Simulation summary

compound  symmetry  case  method  remark  emission bandwidth at 300 K for hole capture by a center of charge +1 [eV]
Ba3SrTi4O12  I4mm  O vacancy, site 8c at 0.25 0.25 0.48  DD-RSH-CAM  further charges may be stable; By its imaginary polar vibration the perfect crystal would distort at 0 K, and these numbers are for the undistorted form  0.73